DFT results

When a surface Ga atom (bonded to 5 O; 1.9 Å below the surface's top heavy atom; one of 4 alike) of hydroxylated (010) face of beta-Ga$_{2}$O$_{3}$ bearing 5.8 terminal and 5.8 bridging OH groups per square nanometer is calculated with r2SCAN on r2SCAN+rVV10 geometries, the Bader charge on Ga in the ground state is 1.95 e, the final-state partial charge on Ga from Bader analysis, including the charge of the core hole is 2.35 e and the difference between the highest and lowest initial-state Ga 2p3/2 shifts of like atoms is 0.26 eV. We ran r2SCAN on r2SCAN+rVV10 geometries on a surface Ga atom (bonded to 3 O, and to O of the adsorbate; 1.3 Å below the adsorbate-free surface's top heavy atom) beside reacted hexafluoroacetylacetone (enol) (split into C5HF6O2 (on Ga) and H (on O)) on OH-terminated amorphous InGaZnO$_{4}$ (6.9 OH nm⁻²) (surface concentration Γ = 0.86 nm⁻²) (remark: one small patch, and a learned potential made the glass; the surface is metastable, as it has a lower form; other products may be lower) and found that its Bader charge on Ga in the ground state is 1.92 e and its final-state partial charge on Ga from Bader analysis, including the charge of the core hole is 2.31 e.